Simulation summary

Calculations on BaCa2Si3O9 in P-1 with DFT (r2SCAN) yield a distance to the next valence band of 0.34 eV.
Calculations on C10H9BrN2O3 in P-1, triclinic with r2SCAN+rVV10 yield a distance to the next valence band of 0.34 eV.